Calculated properties

| crystal | symmetry | case | functional | remark | result |
|---|---|---|---|---|---|
| elementary step MoBr₄* → MoBr₃* + Br* on Si-terminated MoSi₂(112) (tetragonal phase) at an initial Br* coverage of 6.5 nm⁻² | - | simulation cell of 1.24 nm² in the surface plane | optB88-vdW//rev-vdW-DF2 | the same calculation in rev-vdW-DF2 missed its lab check on clean surfaces' barriers; the surface itself rearranges; the layer has a lower arrangement that the search missed; the saddle has no imaginary mode on a rigid slab; the layer rearranges into a higher form than its reference, and a lower one may exist; getting through the layer probably has a higher barrier | activation barrier from the adsorbed reactant 1.77 eV |
| amorphous SiO₂ slab bearing 4.1 OH per square nanometer of surface | - | band of the symmetric Si-Cl stretch of Cl bonded to Si (one mode per cell) at the reacting site before the step O-SiHCl2* + H2O → O-SiHCl(OH)* + HCl (earlier: SiHCl3 binds at O-H and loses Cl as HCl), lateral cell size 1.5 nm² | DFT-PBEsol | not checked against measurements; one small patch, and a learned potential made the glass; less sure, as it couples to atoms that were held | infrared intensity (per cell, field normal to the surface) 0.2 km/mol |
| gaseous InMe3 | - | name: trimethylindium (TMIn) | binary-encounter-Bethe (BEB) theory on G0W0 levels//ωB97X-D3(BJ) | not checked against measurements | electron-impact ionization rate coefficient (Maxwellian electrons, kT = 2 eV) 4.7e-16 m³/s; electron-impact ionization rate coefficient (Maxwellian electrons, kT = 3 eV) 3.5e-15 m³/s; electron-impact ionization rate coefficient (Maxwellian electrons, kT = 5 eV) 2.1e-14 m³/s; electron-impact ionization rate coefficient (Maxwellian electrons, kT = 10 eV) 1.1e-13 m³/s |
| dangling bond on Si back-bonded to one Ge, one O and one Si near the interface between SiO₂ and Si₀.₅Ge₀.₅(001) strained to the Si lattice | - | 0.7 Å into the Si0.5Ge0.5 from interface 2, total charge 0, reaction: Si-H + HF → Si-F + H2 | HISS | one path at one site in one model; not checked against measurements | forward barrier 1.43 eV |
| beta-Si₃N₄ | P6₃/m, hexagonal | defect pair of a Si antisite on the N site and a Si antisite on the N site, charge -1, spin 1/2, on the N site with 3 Si at a mean 1.73 Å and the N site with 3 Si at a mean 1.73 Å, about C1 symmetry, nucleus: Si with 4 N at 1.70 to 1.77 Å, 2.99 Å from the atom with the most spin | DFT-HSE06 | this charge is never the stable one | net spin on the atom (in its Voronoi cell) 0.019 electrons; net s spin on the atom (in its PAW sphere) 0.005 electrons; net p spin on the atom (in its PAW sphere) 0.007 electrons; net d spin on the atom (in its PAW sphere) 0.003 electrons |
| a single P adatom on bare InAs(110) | - | - | HSE06//r2SCAN+rVV10 | the same calculation in r2SCAN+rVV10 missed its lab check on barriers; the adatom is metastable, as it's lower once it enters or rearranges the surface; it may sink or react before it hops | hopping diffusion barrier in the second easiest direction 1.199 eV |
| bare AlN(101̄0) slab | - | etch step (*F)(*NH)AlF2 → the surface without it + AlF3(g) (AlF3 leaving; once the site has reacted with 3 HF), periodic slab with a lateral area of 0.93 nm² | r2SCAN+rVV10 | not checked against measurements; a higher saddle may lie on the way; it's only for a move to another site; the saddle may be that of another motion | activation barrier (from an intermediate) 0.23 eV; reverse barrier (from the adsorbed products) 0.21 eV; overall barrier (largest rise from any state to a later one, desorption included) 4.13 eV |
| hydroxylated α-Al₂O₃(0001) (15.3 bridging OH/nm²) | - | Al atom (in C2H5Al; bonded to 2 C, and to 2 O of the surface) of the adsorbed product of the step O-AlMe2* + O → O-AlMe(CH2)* + OH (earlier: AlMe3 monomer binds at O-H and loses Me as CH4), areal coverage of 0.73 per square nanometer | r2SCAN ΔSCF on r2SCAN+rVV10 geometries | its lab check passed, but had no case like this; its calibration, in a metal, may not carry over; the product may have lower forms | core-level Al 2p3/2 binding energy (from the vacuum level of the adsorbate-free surface, calibrated to one measured line) 77.26 eV |
| uncovered alpha-MoO₃(010) surface | - | recoil ejection of O from the surface, outward normal impulse on the oxygen atom, bound to the surface via 2 molybdenum neighbors and recessed 1.95 Å from the highest atom, 1.29 nm² simulation cell at 0 K | DFT-r2SCAN | - | mean length of its O-Mo bonds to the surface (before the kick) 1.97 Å; Bader charge of the kicked O (before the kick) -0.86 e; mean Bader charge of the Mo bonded to it (before the kick) 2.46 e |
| monoclinic HfO₂ | P2₁/c, monoclinic | defect pair of Hf-site Si and Hf-site Ta, charge +1, atom: Ta with 7 O at 1.96 to 2.24 Å, part of the defect | r2SCAN ΔSCF | such values missed their lab check, which had only other elements; the frozen core may make Ta's shifts 10 to 20% too large | core-level Ta 4f binding-energy shift (relative to Ta on Hf's site at charge +1) -0.37 eV; initial-state part of the Ta 4f shift (relative to Ta on Hf's site at charge +1) -0.39 eV; final-state (screening) part of the Ta 4f shift (relative to Ta on Hf's site at charge +1) 0.02 eV |
| low-density a-InGaZnO₄ (ρ = 5.53 g/cm³) | - | O atom (neighbours Ga at 1.91 Å (which has 4 O), Zn at 1.98 Å (4 O), Zn at 2.12 Å (4 O), Zn at 2.13 Å (5 O); 2.46 Å from the defect) at an O vacancy (charge +2; the missing O was bonded to 1 In, 1 Ga and 2 Zn; nearest metals Zn at 1.5 Å, Ga at 2.3 Å, In at 2.4 Å, Ga at 3.2 Å and Zn at 3.3 Å) | DFT-r2SCAN | not checked against measurements; a learned potential made the glass; without the cell's charged background, about 0.2 eV higher per unit of positive charge; with the core hole its sign may differ | initial-state O 1s binding-energy shift (relative to its element's mean in the defect-free film) 0.50 eV; initial-state O 1s binding-energy shift (relative to the same atom without the defect) 0.89 eV |
| amorphous GaZnO_x (Ga/Zn = 2/1) | - | O atom (bonded to 2 Ga and 1 Zn; 3.44 Å from the defect) at interstitial H (charge +1; as a hydroxyl; nearest metals Ga at 2.3 Å, Ga at 2.6 Å, Ga at 2.7 Å, Ga at 3.1 Å and Ga at 3.3 Å) | DFT-r2SCAN | such values missed their lab check; a learned potential made the glass; includes a lasting rearrangement of the glass | quadrupole coupling C_Q of ¹⁷O 6.67 MHz; field-gradient asymmetry η 0.42 |